Calculated properties

We ran r2SCAN + T-matrix and Boltzmann transport on Ge on Zn's site in zinc-blende ZnSe in F-43m (neutral, 1e20 defects/cm³) (remark: this method missed its lab check) and found that its avg. phonon-defect scattering rate (ΔM only, f = 0.5 THz) is 0.00023 ns⁻¹, its avg. phonon-defect scattering rate (ΔM only, f = 1 THz) is 0.0054 ns⁻¹, its avg. phonon-defect scattering rate (ΔM only, f = 1.5 THz) is 0.062 ns⁻¹, its avg. phonon-defect scattering rate (ΔM only, f = 2 THz) is 0.49 ns⁻¹ and its avg. phonon-defect scattering rate (ΔM only, f = 3 THz) is 0.64 ns⁻¹.
We ran r2SCAN + T-matrix and Boltzmann transport on substitutional Te (TeC) in C in Fd$\bar{3}$m (q = +1, S = 1/2, n$_{def}$ = 1 × 10²⁰ cm⁻³, no scattering by free electrons or holes) (remark: this method missed its lab check on dopants that give free carriers; leaves out scattering by the defect's spin or reorientation) and found that its avg. phonon-defect scattering rate (ΔM only, f = 4 THz) is 7.7 ns⁻¹, its avg. phonon-defect scattering rate (ΔM only, f = 6 THz) is 170 ns⁻¹, its avg. phonon-defect scattering rate (ΔM only, f = 8 THz) is 810 ns⁻¹, its avg. phonon-defect scattering rate (ΔM only, f = 12 THz) is 98 ns⁻¹, its avg. phonon-defect scattering rate (ΔM only, f = 16 THz) is 59 ns⁻¹ and its avg. phonon-defect scattering rate (ΔM only, f = 24 THz) is 76 ns⁻¹.